{"formula": "C", "sg": "Fd-3m", "case": "N on C's site next to Si on C's site, charge 0, spin 1/2, about Cs symmetry, nucleus: Si with 1 N at 1.65 Å and 3 C at 1.73 to 1.74 Å, part of the defect, 2.7 Å from the atom with the most spin", "xc": "r2SCAN on HSE06 geometries", "remark": "the isotropic part lacks core polarization", "isotropic ²⁹Si hyperfine coupling a [MHz]": 0.13, "axial ²⁹Si hyperfine coupling b (A∥ = a + 2b) [MHz]": -0.60}
{"formula": "silicon (100)-(2×1) surface with one OH group and one hydrogen atom per dimer and the groups lined up on one side of the row", "case": "band of the N-C stretch of CH2 bonded to C and N (mixed with the C-C stretch of CH3 bonded to C; the lower in wavenumber of 2 such; one mode per cell) at the reacting site after the step O-H* + Hf(NEtMe)4 → O-Hf(NEtMe)3* + HNEtMe, slab model with a cell area of 1.2 nm²", "xc": "r2SCAN+rVV10", "remark": "the product may have lower forms", "mean length of the stretching bonds [Å]": 1.470, "Cartesian force constant between the bond's two atoms (along the bond) [eV/Å²]": 17.1, "share of the named motion in the band [%]": 27}